DFT results

| Formula | Symmetry | observed | Method | Remark | Result |
|---|---|---|---|---|---|
| rhombohedral AlGa3H12 | R-3m | - | DFT-PBEsol | - | orientationally averaged electronic relative permittivity εr,∞ 5.820; n∞ (orientational average) 2.413 |
| SiGeC2 | P-4m2 | - | DFT-PBEsol | - | orientationally averaged electronic relative permittivity εr,∞ 7.577; n∞ (orientational average) 2.753 |
| GaP | - | electronic permittivity = 9.075 (single crystal), refractive index = 3.2 (optical region) | DFT-PBE | - | orientationally averaged electronic relative permittivity εr,∞ 10.68; n∞ (orientational average) 3.268; ne − no 0.000 |
| NaYSe2 | R-3m | - | DFT-PBEsol | - | orientationally averaged electronic relative permittivity εr,∞ 6.208; n∞ (orientational average) 2.492; ne − no -0.351 |
| rock-salt AgCl | Fm-3m | electronic permittivity = 4 (table mostly at 300 K), refractive index = 2 (infrared) | DFT-PBEsol | - | orientationally averaged electronic relative permittivity εr,∞ 5.469; n∞ (orientational average) 2.339; ne − no 0.000 |
| rhombohedral Mg3SeO6 | R-3 | - | DFT-PBEsol | - | orientationally averaged electronic relative permittivity εr,∞ 3.483; n∞ (orientational average) 1.866; ne − no -0.027 |
| rhombohedral Al4PAs2Sb | R3m | - | DFT-PBE | doubtful | orientationally averaged electronic relative permittivity εr,∞ 9.989; n∞ (orientational average) 3.160 |
| trigonal Mg2STe | P3m1 | - | DFT (r2SCAN) | - | orientationally averaged electronic relative permittivity εr,∞ 4.486; n∞ (orientational average) 2.118; ne − no 0.017 |
| cubic Na7LiO4 | P-43m | - | DFT-PBE | - | orientationally averaged electronic relative permittivity εr,∞ 3.192; n∞ (orientational average) 1.787; ne − no 0.000 |
| cubic Cu4I3Br | P-43m | - | DFT-PBEsol | doubtful: differences from other cells or methods may come from unequal k-meshes, smearings or other settings | orientationally averaged electronic relative permittivity εr,∞ 7.157; n∞ (orientational average) 2.675 |
| monoclinic Zn3CdS2Se2 | Pm | - | DFT-PBE | doubtful | orientationally averaged electronic relative permittivity εr,∞ 6.930; n∞ (orientational average) 2.632 |
| jadeite (NaAlSi2O6) | C2/c | refractive index = 1.666 (jadeite, approximate mean value, natural mineral) | DFT-PBE | - | orientationally averaged electronic relative permittivity εr,∞ 2.865; n∞ (orientational average) 1.692 |